DFT results

Ga3SbTe3 [Cm] was studied in HSE06, where its calculated direct gap Eg^dir equals 0.75 eV and its bandgap calculated with spin–orbit coupling (SOC) equals 0.62 eV.
Within r2SCAN, Ta₇Cr [R-3m] is found to have an average energy of a set of vacancies of 2.78 eV.
LiHgAsO₄ [Cmcm] was studied in HSE06, where its calculated band-gap energy equals 2.34 eV.
The (10-17) surface of SrHf(BO3)2 [R-3] was studied in r2SCAN (remark: perhaps lowered by a distortion), where its surface formation energy equals 0.83 J m⁻².
A (10-12)-oriented surface of KLa₁₂Ag₃Ge₄S₂₈ [P3] was studied in r2SCAN (remark: perhaps lowered by a distortion), where its surface formation energy equals 0.66 J m⁻².
Within r2SCAN, a (1 1 0)-oriented surface of DyTaN₂ [Pnma] is found to have a WF of 3.17 eV.
Within r2SCAN+rVV10, a neutral vacant Ga site in AgGa₂AsSe₂ [I-4m2] is found to have a change in net spin moment caused by a single vacancy of 0.00 μB.
La₄SI₅ [C2/m] was studied in r2SCAN+rVV10, where its average volume per atom equals 36.0 Å3/atom.
MnFe₅Al₆ [C2/m] was studied in r2SCAN, where its average volume per atom equals 12.7 Å3/atom.
Within r2SCAN, a (1 0 5)-oriented surface of BaPd₂Sb₂ [I4/mmm] is found to have a WF of 3.24 eV.
Within r2SCAN, YZn3P3 [P63/mmc] is found to have an E_form of -0.75 eV/atom.
A (1 1 0)-oriented surface of NaGaTe₂ [I4/mcm] was studied in r2SCAN+rVV10 (remark: about 1.6 eV more on a face of like energy), where its electron affinity (semilocal DFT) equals 3.48 eV and its E_vac − E_VBM (semilocal DFT) equals 3.95 eV.
Dy2Rh3Si [R-3m] was studied in r2SCAN, where its E_form equals -1.05 eV/atom.
zinc-blende ZnPo was studied in r2SCAN, where its magnetic moment per atom equals 0.00 μB per atom.
Within r2SCANh, BaCa23Sn4O32 [Cmmm] is found to have an E_form of -2.94 eV/atom.
Within r2SCAN, a (1 1 -2)-oriented surface of Mn₃Ga₄ [C2/m] (remark: on (11−2), N next to Ga and Mn, H to Mn) is found to have an Ea(NH₃* dissociation, r2SCAN) of 1.51 eV, a ΔE‡_diss from NH₃(g) (r²SCAN) of 0.53 eV, a final-state energy for NH₃ dissociation onto adjacent sites (r2SCAN) of -0.37 eV and a transition-state energy ETS for dissociative adsorption of NH₃ (r²SCAN) of 0.532 eV.
A Zn-on-Ga antisite defect in ZnGaAsS [R3m] was studied in the study of a defect (r2SCAN, against HSE06's band edges), where its defect formation energy at mid-gap under the most favorable growth conditions equals -0.13 eV.
Lu₂Zr₂O₇ [P-1] (spin polarisation off) was studied in r2SCAN+rVV10, where its E_form equals -3.76 eV/atom.
The (101) surface of Pd2AuBi [P4/mmm] was studied in r2SCAN+rVV10 (remark: perhaps lowered by a distortion), where its surface formation energy equals 0.91 J m⁻².
Within r2SCAN, a neutral vacant N site in ordered Ba₁.₇₅Sr₁.₂₅MoN₄ [P2₁] is found to have a change in net spin moment caused by a single vacancy of 1 μB.
Experiment gives MnFeAs (P4/nmm) an ordered moment of 3.6 μB (for Mn, neutron diffraction). MnFeAs [P-62m] was studied in r2SCAN, where its maximum local magnetic moment equals 3.74 μB, its spontaneous magnetization equals 0.00 T, its magnitude of the spin polarization at the Fermi level equals 0.00 % and its E(lowest non-FM order) − E(FM) equals -5 meV per magnetic atom.
Ba₃Bi₄O₁₂ [Im-3m] was studied in r2SCAN, where its bulk modulus B0 equals 122 GPa.
Within r2SCAN, ordered AgGa₀.₅Al₀.₅O₂ [P2/c] is found to have a bulk modulus B0 of 167 GPa.
A (1 0 0)-oriented surface of SrCu₄Sn₂ [I4/mcm] was studied in r2SCAN, where its r2SCAN molecular adsorption energy of CH₄ equals -0.20 eV.